- third transition state in the aqueous cleavage of the Si-N bond of Si(NHSiH3)(NH2)2-NHSiH3 (a cluster model of silicon nitride) by HF with H3O⁺, 3 further explicit waters, etchant at 1 mol/L, its parts already together, associative path; at this point: H transfer: ωB97M-V/SMD//B3LYP-D4 Wiberg bond order (WBO) of the silicon–nitrogen bond to the leaving group 0.63, q_IAO(central Si) 1.75 e, IAO atomic charge on the departing N atom -1.15 e
- first transition state for Si-N bond cleavage in the silicon nitride cluster model Si(OH)3-NHSiH3 by HF in water, 3 further explicit waters, etchant at 1 mol/L, associative path; at this point: Si-F forms: ωB97M-V/SMD//B3LYP-D4 Wiberg bond order (WBO) of the silicon–nitrogen bond to the leaving group 0.51, q_IAO(central Si) 1.88 e, IAO atomic charge on the departing N atom -0.94 e, Wiberg bond index of the forming Si–F bond 0.15
- the third intermediate in the aqueous cleavage of the Si-N bond of Si(NHSiH3)2(OH)-NHSiH3 (a cluster model of silicon nitride) by water (helped by ethylenediamine), 3 further explicit waters, etchant at 1 mol/L, associative path; at this point: adduct: ωB97M-V/SMD//B3LYP-D4 Wiberg bond order (WBO) of the silicon–nitrogen bond to the leaving group 0.33, q_IAO(central Si) 1.75 e, IAO atomic charge on the departing N atom -0.95 e
- third intermediate in the aqueous cleavage of the Si-N bond of Si(NH2)2F-NH2 (a cluster model of silicon nitride) by water (helped by H3PO4), 3 further explicit waters, etchant at 1 mol/L, associative path; at this point: adduct: ωB97M-V/SMD//B3LYP-D4 Wiberg bond order (WBO) of the silicon–nitrogen bond to the leaving group 0.45, q_IAO(central Si) 1.85 e, IAO atomic charge on the departing N atom -0.76 e, WBI of the newly formed Si–O bond 0.76
- sixth transition state in the aqueous cleavage of the Si-N bond of Si(NH2)3-NHSiH3 (a cluster model of silicon nitride) by HF with H3O⁺, 3 further explicit waters, etchant at 1 mol/L, its parts already together, associative path; at this point: Si-N breaks: ωB97M-V/SMD//B3LYP-D4 Wiberg bond order (WBO) of the silicon–nitrogen bond to the leaving group 0.12, q_IAO(central Si) 1.81 e, IAO atomic charge on the departing N atom -0.99 e
- the first intermediate in the aqueous cleavage of the Si-N bond of SiF3-NHSiH3 (a cluster model of silicon nitride) by two HF, 3 further explicit waters, etchant at 1 mol/L, its parts already together, associative path; at this point: adduct: ωB97M-V/SMD//B3LYP-D4 Wiberg bond order (WBO) of the silicon–nitrogen bond to the leaving group 0.72, q_IAO(central Si) 2.01 e, IAO atomic charge on the departing N atom -1.17 e
- the intermediate in the aqueous cleavage of the Si-N bond of Si(OH)3-N(SiH3)2 (a cluster model of silicon nitride) by NH2O⁻, 3 further explicit waters, etchant at 1 mol/L, associative path; at this point: adduct: ωB97M-V/SMD//B3LYP-D4 Wiberg bond order (WBO) of the silicon–nitrogen bond to the leaving group 0.68, q_IAO(central Si) 1.81 e, IAO atomic charge on the departing N atom -1.33 e
- second transition state for cleavage of the Si-N bond in the silicon nitride cluster model Si(NH2)(OH)2-N(SiH3)2 by aqueous HF2⁻, 3 further explicit waters, etchant at 1 mol/L, associative path; at this point: Si-F forms: ωB97M-V/SMD//B3LYP-D4 Wiberg bond order (WBO) of the silicon–nitrogen bond to the leaving group 0.64, q_IAO(central Si) 1.84 e, IAO atomic charge on the departing N atom -1.34 e, Wiberg bond index of the forming Si–F bond 0.13
- 2nd Si-N hydrolysis intermediate (Si nitride model cluster: Si(NH2)3-NHSi(OH)3, assisting species: H3PO4, solvent: water), 3 further explicit waters, etchant at 1 mol/L, associative path; at this point: adduct: ωB97M-V/SMD//B3LYP-D4 Wiberg bond order (WBO) of the silicon–nitrogen bond to the leaving group 0.79, q_IAO(central Si) 1.74 e, IAO atomic charge on the departing N atom -1.19 e, WBI of the newly formed Si–O bond 0.54
- sixth transition state in the aqueous cleavage of the Si-N bond of Si(NH2)3-NHSiH3 (a cluster model of silicon nitride) by acetic acid, 3 further explicit waters, etchant at 1 mol/L, associative path; at this point: Si-N breaks: ωB97M-V/SMD//B3LYP-D4 Wiberg bond order (WBO) of the silicon–nitrogen bond to the leaving group 0.14, q_IAO(central Si) 1.73 e, IAO atomic charge on the departing N atom -0.99 e
- second transition state in the aqueous cleavage of the Si-N bond of Si(NH2)2F-NHSiH3 (a cluster model of silicon nitride) by acid hydrolysis with H3O⁺, 6 further explicit waters, etchant at 1 mol/L, associative path; at this point: 2 H transfers: ωB97M-V/SMD//B3LYP-D4 Wiberg bond order (WBO) of the silicon–nitrogen bond to the leaving group 0.78, q_IAO(central Si) 1.82 e, IAO atomic charge on the departing N atom -1.18 e
- second transition structure in the reaction where H3PO4 cleaves the Si–N bond of SiF3–N(SiH3)2 (a molecular model of silicon nitride) in water, 3 further explicit waters, etchant at 1 mol/L, associative path; at this point: H transfer: ωB97M-V/SMD//B3LYP-D4 Wiberg bond order (WBO) of the silicon–nitrogen bond to the leaving group 0.60, q_IAO(central Si) 1.98 e, IAO atomic charge on the departing N atom -1.22 e
- third transition state of HF2⁻ attack on the silicon nitride model cluster Si(NH2)2(OH)-N(SiH3)2 in aqueous solution (Si–N cleavage pathway), 3 further explicit waters, etchant at 1 mol/L, associative path; at this point: H transfer: ωB97M-V/SMD//B3LYP-D4 Wiberg bond order (WBO) of the silicon–nitrogen bond to the leaving group 0.55, q_IAO(central Si) 1.76 e, IAO atomic charge on the departing N atom -1.23 e
- TS3 (Si–N bond cleavage by NH3, Si nitride model cluster Si(NH2)3-NHSiH3, aqueous phase), 3 further explicit waters, etchant at 1 mol/L, associative path; at this point: Si-N breaks and H transfer: ωB97M-V/SMD//B3LYP-D4 Wiberg bond order (WBO) of the silicon–nitrogen bond to the leaving group 0.32, q_IAO(central Si) 1.68 e, IAO atomic charge on the departing N atom -0.94 e
- the third transition state in the aqueous cleavage of the Si-N bond of Si(OH)3-NHSiH3 (a cluster model of silicon nitride) by OH⁻, 3 further explicit waters, etchant at 1 mol/L, associative path; at this point: Si-N breaks: ωB97M-V/SMD//B3LYP-D4 Wiberg bond order (WBO) of the silicon–nitrogen bond to the leaving group 0.25, q_IAO(central Si) 1.87 e, IAO atomic charge on the departing N atom -0.97 e
- the second intermediate in the aqueous cleavage of the Si-N bond of SiF2-NH in the ring SiF2NH(SiH2NH)2 (a cluster model of silicon nitride) by F⁻, 3 further explicit waters, etchant at 1 mol/L, associative path; at this point: adduct: ωB97M-V/SMD//B3LYP-D4 Wiberg bond order (WBO) of the silicon–nitrogen bond to the leaving group 0.38, q_IAO(central Si) 1.91 e, IAO atomic charge on the departing N atom -0.96 e, WBI of the newly formed Si–O bond 0.76
- first transition state in the aqueous cleavage of the Si-N bond of Si(NH2)3-NH2 (a cluster model of silicon nitride) by HF2⁻ with NH4⁺, 3 further explicit waters, etchant at 1 mol/L, its parts already together, associative path; at this point: Si-F forms: ωB97M-V/SMD//B3LYP-D4 Wiberg bond order (WBO) of the silicon–nitrogen bond to the leaving group 0.88, q_IAO(central Si) 1.75 e, IAO atomic charge on the departing N atom -1.03 e, Wiberg bond index of the forming Si–F bond 0.15
- first intermediate in the aqueous cleavage of the Si-N bond of Si(NH2)2F-NHSiH3 (a cluster model of silicon nitride) by water, 2 further explicit waters, in pure water, associative path; at this point: adduct: ωB97M-V/SMD//B3LYP-D4 Wiberg bond order (WBO) of the silicon–nitrogen bond to the leaving group 0.74, q_IAO(central Si) 1.80 e, IAO atomic charge on the departing N atom -1.19 e, WBI of the newly formed Si–O bond 0.30
- fourth intermediate in the aqueous cleavage of the Si-N bond of SiF3-NHSiH3 (a cluster model of silicon nitride) by water (helped by F⁻), 3 further explicit waters, etchant at 1 mol/L, associative path; at this point: adduct: ωB97M-V/SMD//B3LYP-D4 Wiberg bond order (WBO) of the silicon–nitrogen bond to the leaving group 0.45, q_IAO(central Si) 1.99 e, IAO atomic charge on the departing N atom -0.96 e, WBI of the newly formed Si–O bond 0.80
- the first transition state in the aqueous cleavage of the Si-N bond of Si(NH2)F2-N(SiH3)2 (a cluster model of silicon nitride) by HF2⁻, 3 further explicit waters, etchant at 1 mol/L, associative path; at this point: Si-F forms: ωB97M-V/SMD//B3LYP-D4 Wiberg bond order (WBO) of the silicon–nitrogen bond to the leaving group 0.78, q_IAO(central Si) 1.92 e, IAO atomic charge on the departing N atom -1.34 e, Wiberg bond index of the forming Si–F bond 0.10
- second transition state in the aqueous cleavage of the Si-N bond of SiF3-N(SiH3)2 (a cluster model of silicon nitride) by HF with H3PO4, 3 further explicit waters, etchant at 1 mol/L, its parts already together, associative path; at this point: 2 H transfers: ωB97M-V/SMD//B3LYP-D4 Wiberg bond order (WBO) of the silicon–nitrogen bond to the leaving group 0.62, q_IAO(central Si) 2.02 e, IAO atomic charge on the departing N atom -1.22 e
- second transition structure in the reaction where H3PO4 cleaves the Si–N bond of Si(NHSiH3)(NH2)2–NHSiH3 (a molecular model of silicon nitride) in water, 3 further explicit waters, etchant at 1 mol/L, associative path; at this point: 2 H transfers: ωB97M-V/SMD//B3LYP-D4 Wiberg bond order (WBO) of the silicon–nitrogen bond to the leaving group 0.62, q_IAO(central Si) 1.71 e, IAO atomic charge on the departing N atom -1.08 e
- TS3 (Si–N bond cleavage by H3PO4, Si nitride model cluster Si(NH2)2F-NHSiH3, aqueous phase), 4 further explicit waters, etchant at 1 mol/L, associative path; at this point: Si-O forms: ωB97M-V/SMD//B3LYP-D4 Wiberg bond order (WBO) of the silicon–nitrogen bond to the leaving group 0.78, q_IAO(central Si) 1.85 e, IAO atomic charge on the departing N atom -1.20 e, Wiberg bond index of the forming Si–O bond 0.07
- first transition state in the aqueous cleavage of the Si-N bond of Si(NHSiH3)(NH2)2-NH2 (a cluster model of silicon nitride) by acid hydrolysis with H3O⁺, 3 further explicit waters, etchant at 1 mol/L, associative path; at this point: Si-O forms: ωB97M-V/SMD//B3LYP-D4 Wiberg bond order (WBO) of the silicon–nitrogen bond to the leaving group 0.50, q_IAO(central Si) 1.74 e, IAO atomic charge on the departing N atom -0.77 e, Wiberg bond index of the forming Si–O bond 0.16
- first transition state in the aqueous cleavage of the Si-N bond of Si(OH)3-NHSiH3 (a cluster model of silicon nitride) by acid hydrolysis with H3O⁺, 3 further explicit waters, etchant at 1 mol/L, associative path; at this point: Si-O forms: ωB97M-V/SMD//B3LYP-D4 Wiberg bond order (WBO) of the silicon–nitrogen bond to the leaving group 0.51, q_IAO(central Si) 1.88 e, IAO atomic charge on the departing N atom -0.94 e, Wiberg bond index of the forming Si–O bond 0.21
- fourth transition state in the aqueous cleavage of the Si-N bond of Si(NH2)2F-NHSiH3 (a cluster model of silicon nitride) by water, 3 further explicit waters, in pure water, associative path; at this point: H transfer: ωB97M-V/SMD//B3LYP-D4 Wiberg bond order (WBO) of the silicon–nitrogen bond to the leaving group 0.43, q_IAO(central Si) 1.81 e, IAO atomic charge on the departing N atom -0.94 e
- third transition state in the aqueous cleavage of the Si-N bond of SiF3-NH2 (a cluster model of silicon nitride) by F⁻, 3 further explicit waters, etchant at 1 mol/L, associative path; at this point: 2 H transfers: ωB97M-V/SMD//B3LYP-D4 Wiberg bond order (WBO) of the silicon–nitrogen bond to the leaving group 0.58, q_IAO(central Si) 1.96 e, IAO atomic charge on the departing N atom -0.93 e
- first intermediate in the aqueous cleavage of the Si-N bond of Si(NHSiH3)2(NH2)-NHSiH3 (a cluster model of silicon nitride) by F⁻, 3 further explicit waters, etchant at 1 mol/L, associative path; at this point: adduct: ωB97M-V/SMD//B3LYP-D4 Wiberg bond order (WBO) of the silicon–nitrogen bond to the leaving group 0.69, q_IAO(central Si) 1.72 e, IAO atomic charge on the departing N atom -1.15 e, WBI of the newly formed Si–F bond 0.36
- the fifth intermediate in the aqueous cleavage of the Si-N bond of Si(NH2)2(OH)-NHSiH3 (a cluster model of silicon nitride) by two HF, 3 further explicit waters, etchant at 1 mol/L, its parts already together, associative path; at this point: adduct: ωB97M-V/SMD//B3LYP-D4 Wiberg bond order (WBO) of the silicon–nitrogen bond to the leaving group 0.42, q_IAO(central Si) 1.83 e, IAO atomic charge on the departing N atom -0.94 e
- TS2 for Si–N bond cleavage in Si(NH2)3-NHSi(CH3)3 (SiCN cluster model) by aqueous OH⁻, 3 further explicit waters, etchant at 1 mol/L, associative path; at this point: H transfer: ωB97M-V/SMD//B3LYP-D4 Wiberg bond order (WBO) of the silicon–nitrogen bond to the leaving group 0.48, q_IAO(central Si) 1.69 e, IAO atomic charge on the departing N atom -1.04 e
- the first transition state in the aqueous cleavage of the Si-N bond of Si(NH2)3-NHSi(OH)3 (a cluster model of silicon nitride) by HF2⁻, 3 further explicit waters, etchant at 1 mol/L, associative path; at this point: Si-F forms: ωB97M-V/SMD//B3LYP-D4 Wiberg bond order (WBO) of the silicon–nitrogen bond to the leaving group 0.80, q_IAO(central Si) 1.76 e, IAO atomic charge on the departing N atom -1.20 e, Wiberg bond index of the forming Si–F bond 0.15
- first intermediate in the aqueous cleavage of the Si-N bond of Si(NH2)2F-NHSiH3 (a cluster model of silicon nitride) by acid hydrolysis with H3O⁺, 1 further explicit water, etchant at 1 mol/L, associative path; at this point: adduct: ωB97M-V/SMD//B3LYP-D4 Wiberg bond order (WBO) of the silicon–nitrogen bond to the leaving group 0.78, q_IAO(central Si) 1.82 e, IAO atomic charge on the departing N atom -1.19 e, WBI of the newly formed Si–O bond 0.39